Computed values

| Crystal | Space group | System | Theory | Remark | Result |
|---|---|---|---|---|---|
| Ti2SnO6 | P-31m | titanium-site niobium | DFT-HSE06 | - | (+/0) charge transition level above the VBM 3.47 eV; (+/0) charge transition level below the CBM 0.00 eV |
| KAgO | I4/mmm | interstitial silver | DFT-HSE06 | - | (+/0) charge transition level above the VBM 0.98 eV; (+/0) charge transition level below the CBM 1.96 eV; (0/-) charge transition level above the VBM 2.14 eV; (0/-) charge transition level below the CBM 0.80 eV |
| Ba2OTe | P4/nmm | interstitial oxygen | r²SCAN+rVV10 with HSE06 band edges | further charges may be stable | (0/2-) charge transition level above the VBM 1.54 eV; (0/2-) charge transition level below the CBM 1.07 eV |
| Zn8Se7S | F-43m | vacant sulfur site | DFT-HSE06 | - | (2+/0) charge transition level above the VBM 1.49 eV; (2+/0) charge transition level below the CBM 0.97 eV |
| MgCuAs | P4/nmm | arsenic-site carbon | DFT-HSE06 | - | (0/-) charge transition level above the VBM 0.00 eV; (0/-) charge transition level below the CBM 0.23 eV |
| Cd2ZnSe3 | Imm2 | cadmium-site indium | DFT-HSE06 | - | (+/0) charge transition level above the VBM 1.69 eV; (+/0) charge transition level below the CBM 0.02 eV |
| Al2TeSe2 | I41md | vacant selenium site | DFT-HSE06 | - | (2+/0) charge transition level above the VBM 1.01 eV; (2+/0) charge transition level below the CBM 2.28 eV; (0/-) charge transition level above the VBM 2.07 eV; (0/-) charge transition level below the CBM 1.22 eV; (-/2-) charge transition level above the VBM 2.53 eV; (-/2-) charge transition level below the CBM 0.75 eV |
| CaCuAs | P63/mmc | copper-on-calcium antisite defect | DD-RSH-CAM | - | (0/-) charge transition level above the VBM 0.00 eV; (0/-) charge transition level below the CBM 0.62 eV |
| C10H6N2O4 | P-1 | vacant oxygen site, Wyckoff position 2i (0.29, 0.43, 0.92) | r²SCAN+rVV10 with HSE06 band edges | Its formation energy is below zero at every Fermi level, so either the crystal takes up this defect in bulk, or a competing phase that would limit it isn't listed | (+/0) charge transition level above the VBM 0.46 eV; (+/0) charge transition level below the CBM 2.38 eV |
| Y2(CN2)3 | R-3c | interstitial nitrogen | DD-RSH-CAM | - | (+/-) charge transition level above the VBM 3.70 eV; (+/-) charge transition level below the CBM 3.04 eV; (-/2-) charge transition level above the VBM 6.09 eV; (-/2-) charge transition level below the CBM 0.65 eV; (2-/3-) charge transition level above the VBM 6.21 eV; (2-/3-) charge transition level below the CBM 0.53 eV |
| Cu2InGaTe2Se2 | C2 | vacant copper site, at (0, 0.27, 0.5) on the 2b Wyckoff position | r²SCAN+rVV10 with HSE06 band edges | - | (0/-) charge transition level above the VBM 0.03 eV; (0/-) charge transition level below the CBM 0.94 eV |
| MgZnTe2 | P-4m2 | tellurium-site fluorine | DFT-HSE06 | - | (+/-) charge transition level above the VBM 1.88 eV; (+/-) charge transition level below the CBM 0.66 eV |
| NaCl-type LiH | - | interstitial copper | r²SCAN with HSE06 band edges | - | (+/0) charge transition level above the VBM 3.95 eV; (+/0) charge transition level below the CBM 0.02 eV |
| monoclinic ZrO2 | P21/c | zirconium-site calcium complexed with interstitial hydrogen | DFT-r2SCAN | - | (-/3-) charge transition level above the VBM 3.68 eV |
| chalcopyrite MgSnAs2 | - | tin-on-arsenic antisite defect | r²SCAN+rVV10 with HSE06 band edges | - | (+/0) charge transition level above the VBM 0.18 eV; (+/0) charge transition level below the CBM 1.12 eV; (0/-) charge transition level above the VBM 0.86 eV; (0/-) charge transition level below the CBM 0.43 eV |
| K2GeSe3 | P-1 | selenium-on-germanium antisite defect | r²SCAN+rVV10 with HSE06 band edges | - | (-/2-) charge transition level above the VBM 2.08 eV; (-/2-) charge transition level below the CBM 0.58 eV |
| α-Al2O3 | - | aluminum-site yttrium complexed with a vacant aluminum site | DFT-HSE06 | the host may rearrange around Y_Al–v_Al(+3); Y_Al–v_Al(+2) can rearrange into a lower defect; the host may rearrange around Y_Al–v_Al(+2); Y_Al–v_Al can rearrange into a lower defect | (3+/2+) charge transition level above the VBM 0.08 eV; (3+/2+) charge transition level below the CBM 8.02 eV |
| Zn2TeSe | I-42d | Se on Zn's site | r²SCAN+rVV10 with HSE06 band edges | - | (2+/+) charge transition level above the VBM 0.10 eV; (2+/+) charge transition level below the CBM 2.18 eV; (+/0) charge transition level above the VBM 0.29 eV; (+/0) charge transition level below the CBM 1.99 eV; (0/-) charge transition level above the VBM 1.48 eV; (0/-) charge transition level below the CBM 0.81 eV |
| Ag2CdGeTeSe3 | Cm | germanium-site antimony | DFT-HSE06 | - | (+/0) charge transition level above the VBM 0.67 eV; (+/0) charge transition level below the CBM 0.03 eV |
| diamond (C) | - | substitutional aluminum atom complexed with a substitutional tin atom | DFT-HSE06 | - | (+/0) charge transition level above the VBM 3.30 eV; (+/0) charge transition level below the CBM 2.00 eV; (0/-) charge transition level above the VBM 3.55 eV; (0/-) charge transition level below the CBM 1.76 eV |
| Ge2TeSe | R3m | germanium-site neodymium, position 3a, x/a = 0, y/b = 0, z/c = 0.17 | r²SCAN+rVV10 with HSE06 band edges | further charges may be stable; 4f levels left out | (+/-) charge transition level above the VBM 0.10 eV; (+/-) charge transition level below the CBM 0.36 eV; (-/3-) charge transition level above the VBM 0.24 eV; (-/3-) charge transition level below the CBM 0.21 eV |
| HfO2 | Pca21 | La on Hf's site next to Ta on Hf's site | PBE0 | the host may rearrange around La_Hf–Ta_Hf(+2) | (2+/+) charge transition level above the VBM 0.84 eV |
| InNbO4 | P2/c | N on O's site, site 4g at 0.29 0.4 0.06 | DFT-HSE06 | - | (3+/2+) charge transition level above the VBM 1.36 eV; (3+/2+) charge transition level below the CBM 3.52 eV; (0/-) charge transition level above the VBM 2.10 eV; (0/-) charge transition level below the CBM 2.77 eV |
| Zn2Si2SbAs3 | C2 | zinc-site lithium | r²SCAN with HSE06 band edges | - | (0/-) charge transition level above the VBM 0.02 eV; (0/-) charge transition level below the CBM 1.36 eV |